Calculated properties

| formula | system | functional | remark | result |
|---|---|---|---|---|
| OH(ads) on HfN(100) with Hf/N termination | - | rev-vdW-DF2 | the program warned about an electronic state | net atoms-in-molecules (AIM) charge of the adsorbate -0.68 e; Δφ on adsorption at 1.03 nm² per adsorbate 0.07 eV; highest unscaled harmonic adsorbate frequency ω<sub>max</sub> 3796 1/cm |
| clean GaN(10-10) with adsorbed SiCl<sub>4</sub> | associative (non-dissociative) adsorption at 1.01 nm⁻² | r2SCAN+rVV10 | at best metastable, as a reacted form is lower in r2SCAN+rVV10 | net QTAIM charge of the adsorbate 0.01 e; vacuum level shift upon adsorption -0.41 eV |